PBEsol on r2SCAN geometries run on W2C [P-31m], Ti on W's site, rich limits set by the pure elements or spontaneous vacancies, ignoring other compounds (remark: not checked against measurements) finished: solution energy (W-rich, Ti from bulk Ti) = -1.86 eV, solution energy (C-rich, Ti from bulk Ti) = -1.97 eV
r2SCAN+rVV10 on r2SCAN geometries run on K interstitial in a-InGaZnO4, charge +1, Fermi level at mid-gap, mean over cells' lowest sites (remark: not checked against measurements; a learned potential made the glass) finished: solution energy (against bulk K) = -2.92 eV, solution energy (against a free K atom) = -3.84 eV
DD-PBE0 on r2SCAN geometries run on Cs interstitial in carbon-doped oxide (SiCOH) with CH3:Si = 2:3, charge +1, Fermi level at mid-gap, mean over cells' lowest sites (remark: not checked against measurements; the glass is a bond-switching model) finished: solution energy (against a free Cs atom) = -3.24 eV
HSE06 on r2SCAN geometries run on interstitial Sb atom in organosilicate glass (SiCOH) with a single methyl group per Si, charge 0, mean over cells' lowest sites (remark: not checked against measurements; the glass is a bond-switching model) finished: solution energy (against a free Sb atom) = -0.20 eV
r2SCAN+rVV10 on r2SCAN geometries run on interstitial Sn impurity in hydrogenated silicon nitride dielectric (amorphous SiN:H, [H] = 20 at.%), charge 0, mean over cells' lowest sites (remark: not checked against measurements; the glass is a bond-switching model; the guest binds to a flaw of the glass in some cells) finished: solution energy (against bulk Sn) = 1.32 eV, solution energy (against a free Sn atom) = -2.07 eV
r2SCAN on r2SCAN+rVV10 geometries run on amorphous Ta3N5, one H2O molecule, at one cell's lowest site, centred 2.43 Å from the nearest atom of the undisturbed glass, closest contact H to N 1.54 Å (remark: not checked against measurements; a learned potential made the glass; for the intact gas, which may also react with the glass) finished: solution energy (from the free gas, negative if bound) = -1.16 eV
PBE0-D3(BJ) on r2SCAN+rVV10 geometries run on densified a-SiO2, one triplet O2 molecule, at one cell's lowest site, centred 2.8 Å from the nearest atom of the undisturbed glass, closest contact O to O 2.69 Å (remark: not checked against measurements; the glass is a bond-switching model; the search can miss sites where the gas takes an electron or reacts) finished: solution energy (from the free gas, negative if bound) = 0.07 eV
r2SCAN+rVV10 on rescaled r2SCAN geometries run on Ni3Al (trinickel aluminide) [Pm-3m], bound H–vacancy pair, with the vacancy on the Al site,, H next to 5 Ni, one Ni atom moved from its own site to a site of Al, including the vacancy's formation, H taken from H2 gas, removed Al referred to the pure element (remark: not checked against measurements; run without spin, though r2SCAN would give the crystal moments; run without spin, though it lies lower with spin) finished: solution energy (without zero-point energy) = 3.27 eV, solution energy (with zero-point energy from r2SCAN) = 3.29 eV